PBEsol gives magnesium germanium diarsenide (MgGeAs2) [I-42d, No. 122] a mass density of 4.16 g/cm3 and an energy above the lowest-energy combination of other phases of 35 meV/atom.